First-principles data

1. ZnCdN$_{4}$F$_{4}$ [C2/m]: PBEsol+D3(BJ) (remark: doubtful: the result may have an error that comes from the set-up or the analysis) highest Gamma-point phonon wavenumber of the calculated cell 2306 cm-1
2. CdHOF [Pmn2$_{1}$]: GGA-PBEsol highest Gamma-point phonon wavenumber of the calculated cell 3270 cm-1